| crystal | symmetry | case | theory | remark | result |
|---|---|---|---|---|---|
| K4CdP2 | No. 166 | - | PET-OMat-S (machine-learned potential) | - | elastic constant C44 5.15 GPa; Poisson's ratio (Hill average) 0.293; longitudinal speed of sound in a polycrystal 3.509 km/s; transverse speed of sound in a polycrystal 1.898 km/s; elastic Debye temperature 189.6 K |
| Ti2In | No. 194 | neutral O_i, 36-atom cell, chemical potentials of the pure elements | BEEF-vdW | doubtful: it includes the strain energy of another functional's geometry | formation energy -4.36 eV |